Computed values

GGA-PBEsol predicts that the (10-10) surface of MgMoN2 (P63/mmc) has a surface energy of 2.72 J m⁻².
r²SCAN gives Sn3GaHf5 (No. 193) a ρ of 11.77 g/cm3, a ΔE vs. competing phases of -57 meV/atom, an atomization energy per atom of 5.47 eV/atom and a N(E_F) of 0.53 per eV per atom.
r2SCAN0 predicts that Sn8Ge7WF48 (No. 69) (remark: the magnetic order is undecided) has a maximum on-site magnetic moment of 0.90 μB and a magnetization of 0.02 T.
r2SCAN+rVV10 predicts that the (101) surface plane of CdBaSe2 (No. 62) has a surface energy of 0.59 J m⁻².